Calculations on a C atom (in C8H25HfN4; bonded to 3 H and N; one of 8 alike) of reacted Hf(NMe2)4 (turned into C8H25HfN4 (with H from the slab, on Hf and O)) on amorphous HfO2 surface with OH at an areal density of 6.7 nm⁻² (adsorbate coverage of 0.84 per nm²) with r²SCAN ΔSCF on r²SCAN+rVV10 geometries (remark: not checked against measurements; one small patch, and a learned potential made the glass; other products may be lower) yield a C 1s binding-energy shift relative to gas-phase Hf(NMe2)4 (C bonded to 3 H and N), averaged over 8 atoms of this kind of -0.61 eV, a ground-state (initial-state) contribution to the C 1s binding-energy shift relative to C bonded to 3 H and N in gaseous Hf(NMe2)4, averaged over 8 such atoms of 0.22 eV and a screening contribution to the C 1s CLS relative to gas-phase TDMAHf (C bonded to 3 H and N, averaged over 8 such atoms) of -0.83 eV.
With HSE06 ΔSCF on r²SCAN+rVV10 geometries, we obtain for a C atom (in C4H10AlO; bonded to 3 H and C; one of 2 alike) of the adsorbed product of the step O-H* + AlMe2(OiPr) → O-AlMe(OiPr)* + CH4 on hydroxylated monoclinic ZrO2(001) surface (7.5 bridging OH/nm²) (adsorbate coverage of 0.93 per nm²) (remark: not checked against measurements; the product may have lower forms) a C 1s XPS chemical shift vs. C bonded to 3 H and one C in gaseous Me2Al(OiPr) of -0.86 eV.
With PBEsol ΔSCF on r²SCAN+rVV10 geometries, we obtain for a C atom (bonded to 2 H, C and Si) of intact adsorbed (3-aminopropyl)triethoxysilane on dried a-SiO2 with strained, exposed Si atoms and 1.4 free OH groups per nm² (adsorbate coverage of 0.69 per nm²) (remark: not checked against measurements; one small patch, and a learned potential made the glass; the surface is metastable, as it has a lower form) a core-level C 1s binding-energy shift (relative to C bonded to 2 H, C and Si in gaseous APTES) of 0.66 eV.
With r²SCAN ΔSCF on r²SCAN+rVV10 geometries, we obtain for a C atom (bonded to H, 2 C and Ru; one of 4 alike) of intact adsorbed (2,4-dimethylpentadienyl)(ethylcyclopentadienyl)ruthenium on Mo(110) (clean surface) (adsorbate coverage of 0.89 per nm²) (remark: not checked against measurements; partly dissociated, with a bond stretched by over 18%; a charge-transfer final state, so the main line may lie higher) a core-level C 1s binding-energy shift (relative to C bonded to H, 2 C and Ru in gaseous Ru(EtCp)(dmpd), a mean over 4 such atoms, after adding the adsorbate-free surface's work function) of -0.55 eV and a final-state (screening) part of the C 1s shift (relative to C bonded to H, 2 C and Ru in gaseous Ru(EtCp)(dmpd), a mean over 4 such atoms, after adding the adsorbate-free surface's work function) of -2.05 eV.
Calculations on a C atom (bonded to 1 H at 1.11 Å and 3 Si at 1.93 to 1.94 Å; bonded to the added H; 3.9 Å into the 4H-SiC from the interface at the Si face (0001) of 4H-SiC) at interstitial H (charge +1; 4.6 Å into the 4H-SiC from the interface at the Si face (0001) of 4H-SiC) in a stack of Al2O3 film on (0001)-oriented 4H-SiC with HSE06 ΔSCF (remark: atoms' shifts narrowly missed their lab check; one small model of the interface) yield a XPS binding-energy shift of C 1s from the same atom's defect-free value of 1.49 eV.
Calculations on a C atom (bonded to 3 H and C; one of 6 alike) of intact adsorbed SiH2(NHtBu)2 on Cu(111) (clean surface) (adsorbate coverage of 0.67 per nm²) with RPBE ΔSCF on r²SCAN+rVV10 geometries (remark: not checked against measurements; the hole is probably overscreened in this small cell; a charge-transfer final state, so the main line may lie higher) yield a core-level C 1s binding-energy shift (relative to C bonded to 3 H and C in gaseous SiH2(NHtBu)2, after adding the adsorbate-free surface's work function) of -0.02 eV.
Calculations on a C atom (in C2H5Al; bonded to 3 H and C) of reacted AlEt3 (split into C2H5Al (on Pt) and 2 × C2H5 (on Pt)) on Pt(111) (clean surface) (adsorbate coverage of 0.94 per nm²) with PBEsol ΔSCF on r²SCAN+rVV10 geometries (remark: not checked against measurements; other products may be lower; a charge-transfer final state, so the main line may lie higher) yield a core-level C 1s binding-energy shift (relative to C bonded to 3 H and C in gaseous AlEt3, after adding the adsorbate-free surface's work function) of -0.19 eV.
Calculations on the B_N–C_N center in hexagonal boron nitride (at the measured lattice, charge +1, atom: C with 4 B at 1.47 to 1.71 Å, part of the defect) with PBEsol ΔSCF on r²SCAN geometries (remark: such values missed their lab check) yield a C 1s core-level binding energy shift relative to substitutional C on the N site in charge state -1 of 5.53 eV.
Calculations on a C atom (in a molecule with no bond to the surface; bonded to 2 H and 2 C; one of 2 alike) of intact adsorbed Ru(EtCp)2 on bare MgO(100) (coverage 0.71 per nm²) with r²SCAN ΔSCF on r²SCAN+rVV10 geometries (remark: not checked against measurements) yield a core-level C 1s binding-energy shift (relative to C bonded to 2 H and 2 C in gaseous Ru(EtCp)2) of -0.57 eV, an initial-state part of the C 1s shift (relative to C bonded to 2 H and 2 C in gaseous Ru(EtCp)2) of 0.13 eV and a final-state (screening) part of the C 1s shift (relative to C bonded to 2 H and 2 C in gaseous Ru(EtCp)2) of -0.70 eV.
With HSE06 ΔSCF, we obtain for a C atom (bonded to 4 Si at 1.90 to 2.03 Å; 1.2 Å from the defect's centre; 0.5 Å into the 4H-SiC from the interface at the C face (000-1) of 4H-SiC) at an O vacancy (charge 0; 0.7 Å into the amorphous SiO2 from the interface at the C face (000-1) of 4H-SiC) in a stack of SiO2/4H-SiC stack with (0001) and (000-1) interfaces (remark: atoms' shifts narrowly missed their lab check; one small model of the interface) a XPS binding-energy shift of C 1s from the same atom's defect-free value of -1.11 eV.
With r²SCAN ΔSCF on r²SCAN+rVV10 geometries, we obtain for a C atom (in C4H10O2Sb; bonded to 3 H and C; one of 2 alike) of the adsorbed product of the step N-H* + Sb(OEt)3 → N-Sb(OEt)2* + EtOH on (0001) face of beta-Si3N4 bearing 6.0 NH2 and 6.0 NH species per square nanometre (adsorbate coverage of 0.67 per nm²) (remark: not checked against measurements; the product may have lower forms; less sure, as electrons probably drifted into a level that the hole pulls down) a core-level C 1s binding-energy shift (relative to C bonded to 3 H and C in gaseous Sb(OEt)3) of -1.29 eV and a final-state (screening) part of the C 1s shift (relative to C bonded to 3 H and C in gaseous Sb(OEt)3) of -0.91 eV.
With RPBE ΔSCF on r²SCAN+rVV10 geometries, we obtain for a C atom (in CH3; bonded to 3 H, and to 3 W of the surface) of reacted SiMe3(NHSiMe3) (split into C5H16NSi2 (on W) and CH3 (on W)) on W(110) (clean surface) (adsorbate coverage of 0.88 per nm²) (remark: not checked against measurements; other products may be lower) a core-level C 1s binding-energy shift (relative to C bonded to 3 H and Si in gaseous SiMe3(NHSiMe3), after adding the adsorbate-free surface's work function) of -0.41 eV.